DFT results

Crystal & Space group & Case & Theory & Remark & Result \\
\hline
Ir$_2$CoNi & #139 & Zn$_\text{Co}$ center, Zn doping level: 11.1% & DFT (r2SCAN) & - & density of states N(E) averaged over approximately E$_F$ ± 0.4 eV 1.024 states/eV per atom; spin polarization ratio near the Fermi energy 9.42 %; largest local spin magnetic moment μ$_{spin}$ 2.050 μ_B \\
Ca2PdCuP2 & P-6m2 & Ag substituting for Pd, 1 in 4 & r²SCAN+rVV10 & doubtful & density of states N(E) averaged over approximately E$_F$ ± 0.4 eV 0.185 states/eV per atom \\